Computed values

Q: What does r²SCAN give for ZrSnO3 (space group R3m)?
A: The E_form is -2.66 eV/atom.

Q: What does r²SCAN give for tetragonal Mg₂Pt₂Al (space group I4/mmm)?
A: The total magnetic moment per atom is 0.00 μ_B/atom.